Simulation summary

* amorphous-phase Ta48Al12N40, generated by melt quenching: DFT (PBEsol) (remark: a learned potential made the glass) typical spacing between each aluminum atom and the closest other aluminum atom 2.79 angstrom, typical d(Al–nearest N) 1.96 angstrom, typical d(Al–nearest Ta) 2.74 angstrom, typical spacing between each nitrogen atom and the closest other nitrogen atom 2.72 angstrom, typical d(N–nearest Ta) 2.06 angstrom, typical spacing between each tantalum atom and the closest other tantalum atom 2.82 angstrom
* amorphous Ti48Al12O40, melt-quenched: DFT (PBEsol) (remark: a learned potential made the glass) typical spacing between each aluminum atom and the closest other aluminum atom 2.62 angstrom, typical d(Al–nearest O) 3.03 angstrom, typical d(Al–nearest Ti) 2.68 angstrom, typical spacing between each oxygen atom and the closest other oxygen atom 2.53 angstrom, typical d(O–nearest Ti) 1.96 angstrom, typical spacing between each titanium atom and the closest other titanium atom 2.77 angstrom